Calculated properties

Task: estimate the r2SCAN+U+rVV10 result for CuZr₂O₅ (No. 14).
Answer: theoretical band gap 1.73 eV

Q: What does r2SCAN meta-GGA give for Pt₆SnBi (No. 99)?
A: The formation energy is -0.21 eV per atom.

Task: estimate the r2SCAN meta-GGA result for a (110)-oriented surface of Eu₂Pa₂O₇ (No. 227).
Answer: work function 2.45 eV

Q: What does r2SCAN+rVV10 give for K2Pb(OH)6 (R-3)?
A: The shear modulus is 18 GPa and the Young's modulus is 47 GPa.

Task: estimate the r2SCAN meta-GGA result for a (21-30)-oriented surface of Hf₅Sn₃ (No. 193).
Answer: surface energy 1.65 J/m²

Q: What does r2SCAN, harmonic give for CaLa2SnO6 (R-3)?
A: The lowest optical phonon at Γ (negative if imaginary) by r2SCAN is 90 cm⁻¹, the highest phonon at Γ without the LO shift by r2SCAN is 649 cm⁻¹, the lowest phonon among the waves that double the cell (negative if imaginary) by r2SCAN is 46 cm⁻¹, the most imaginary phonon (negative, or 0 if there is none) by r2SCAN is 0 cm⁻¹, the top of the phonon spectrum by r2SCAN is 659 cm⁻¹ and the mean phonon frequency by r2SCAN is 298 cm⁻¹.

Task: estimate the r2SCAN meta-GGA result for a (02-21)-oriented surface of ScTi₂Mo₂Tc₂ (No. 166).
Answer: work function 3.58 eV

Q: What does a learned potential, on a structure that the potential relaxed and DFT didn't give for Sc2WAl3 (R-3m)?
A: The volume by a learned potential, on a structure that it relaxed and DFT didn't is 17.90 Å³ per atom, the formation energy by a learned potential, on a structure that it relaxed and DFT didn't is -0.383 eV per atom and the energy above rivals by a learned potential, on a structure that it relaxed and DFT didn't is 22 meV per atom.

Q: What does HSE06 hybrid DFT give for Na2Ba4O5 (R-3m)?
A: The theoretical band gap is 4.17 eV.

Task: estimate the r2SCAN meta-GGA result for a (0001)-oriented surface of CuAuO₂ (No. 166) (slab: large).
Answer: adsorption energy of H2O by r2SCAN -0.28 eV

Q: What does r2SCAN meta-GGA give for TlBO₃ (No. 62)?
A: The electronic permittivity by r2SCAN is 4.34.

Task: estimate the r2SCAN meta-GGA result for a (100)-oriented surface of ordered W₀.₅Mo₀.₅O₃ (No. 215).
Answer: surface energy 0.45 J/m²